4H-SiC, Si-F pair (Si_C–Fᵢ), C(h) site, total magnetization 1 μ_B (q = 0) and 0 μ_B (q = -1) by r²SCAN (remark: one charge is never the lowest (negative U)) → generalised configuration coordinate offset ΔQ between the 0 and -1 charge states 1.44 amu^½ Å, peak atomic displacement for the 0/-1 charge-state pair 0.21 angstrom
Ru(EtCp)(dmpd) adsorbed on Ru(10-15) precovered with 1.2 (EtCp) per nm², 1.69 nm² cell, dmpd: 2,4-dimethylpentadienyl by rev-vdW-DF2 → Bader charge on the adsorbate (net) -0.40 e, work function change upon adsorption, ΔΦ -0.48 eV, highest harmonic wavenumber of the adsorbate 3143 cm⁻¹
zinc-blende GaAs (space group F-43m), interstitial As, net spin 1 μB at charge 0 and 0 μB at charge -1, in a metastable form at charge 0 by r²SCAN → generalised configuration coordinate offset ΔQ between the 0 and -1 charge states 7.65 amu^½ Å, peak atomic displacement for the 0/-1 charge-state pair 0.35 angstrom
reaction Pt(CH3)3(Cp)* → Pt(cyclo[CCHCHCHCH])(CH3)3* + H* on Pt(111) by harmonic transition-state theory on r²SCAN+rVV10//rev-vdW-DF2 (remark: the same calculation in rev-vdW-DF2 missed its lab check on barriers; the barrier may be too low, as DFT didn't follow the whole path) → log10 of the forward rate coefficient in s⁻¹ at 200 °C 7.3, log10 of the forward rate coefficient in s⁻¹ at 300 °C 8.3, log10 of the forward rate coefficient in s⁻¹ at 400 °C 9.0, reactive sticking coefficient at 300 °C (log10) 0.0
α-cristobalite SiO2(101) with 4.9 F per nm², C atom (in C2H6N; bonded to 3 H and N; one of 2 alike) of reacted ZrCp(NMe2)3 (split into C9H17FN2Zr (with F from the slab, with no bond to the surface) and C2H6N (on Si)), coverage 0.61 per nm² by r²SCAN ΔSCF on r²SCAN+rVV10 geometries (remark: not checked against measurements; other products may be lower) → C 1s binding energy shift with respect to C bound to 3 H and one N in gas-phase CpZr(NMe2)3 0.43 eV, initial-state part of the C 1s shift (relative to C bonded to 3 H and N in gaseous ZrCp(NMe2)3) 0.96 eV, final-state (screening) part of the C 1s shift relative to C bonded to 3 H and N in gaseous ZrCp(NMe2)3 -0.53 eV
amorphous SiO₂ network averaging 1/6 OH group per Si atom (model stoichiometry Si₃₆O₇₅H₆), reaction Si-OH + CH3OH → Si-OCH3 + H2O of one molecule with one Si-OH bond, attack at Si with 4 O nearest neighbors, breaking a typical 1.61 Å bond to O, which has 1 H and 1 Si as neighbors and a bond angle of 122° by r²SCAN on r²SCAN+rVV10 geometries (remark: the same calculation in r2SCAN+rVV10 missed its lab check on reaction energies; the glass is a bond-switching model) → E(reacted glass) + E(gas-phase by-product) − E(pristine glass) − E(gas-phase reactant) 0.24 eV
HfSiO4 (space group I41/amd), Si on Hf's site next to Ti on Hf's site, charge -1, spin 1/2, about Cs symmetry, nucleus: Hf with 8 O at 2.13 to 2.33 Å, 3.47 Å from the atom with the most spin by DD-PBE0 on HSE06 geometries → N↑ − N↓ in the atom's Voronoi cell 0.003 electrons
β-Si3N4 (space group P63/m), Hf on Si's site next to Mg on Si's site, net spin 0 μB at charge 0 and 1 μB at charge -1 by HISS (remark: this method missed its lab check) → ε(0/-) − Ev 1.20 eV, Ec − ε(0/-) 5.42 eV
hydroxylated bixbyite In2O3(111), with 3.4 bridging OH per nm², Al atom (in AlCl2; bonded to 2 Cl, and to 2 O of the surface) of the adsorbed product of the step O-H* + AlCl3 → O-AlCl2* + HCl, coverage 0.56 per nm² by HSE06 ΔSCF on r²SCAN+rVV10 geometries (remark: not checked against measurements; the product may have lower forms) → Al 2p3/2 chemical shift referenced to the aluminum atom bonded to 3 Cl in the free AlCl₃ molecule -3.94 eV
monoclinic As₂Se₃ (space group P2₁/c, #14), Pt-on-As substitution, 4e position, CN = 3 (Se), average neighbour distance 2.42 Å by DD-RSH-CAM → upper limit of the stable charge-state range 1 e, lowest stable charge state -3 e
the reaction Ir(EtCp)(CO)2* → Ir(cyclo[C(CHCH3)CHCHCHCH])(CO)2* + H* on Ir(111) precovered with 1.9 (EtCp) per nm², 1.61 nm² cell by harmonic transition-state theory on rev-vdW-DF2 (remark: this method missed its lab check on clean surfaces' barriers; may be too fast, as any rise to the separated fragments isn't counted) → log10(sr) at 300 °C, with sr the reactive sticking coefficient without blocking by the layer 0.0
the second intermediate in the aqueous cleavage of the Si-O bond of Si(OSi(OH)3)2(OH)-OSi(OH)3 (a cluster model of SiO2) by H3PO4, 3 further explicit waters, etchant at 1 mol/L, associative path; at this point: adduct by B3LYP-D4/C-PCM → length of the Si–O bond to the leaving group 2.006 angstrom